DFT results

compound	space group	theory	result
PrAsSe	P4/nmm	r2SCAN	energy above the convex hull 43 meV atom⁻¹
HgGa4P4Se	R3m	r2SCAN	electric field gradient (EFG) Vzz at mercury nuclei -30.9 ×10²¹ V/m²; EFG asymmetry parameter η at the Hg site 0.00; magnitude of CQ(Hg) 289 MHz; highest ν_NQR(Hg) 145 MHz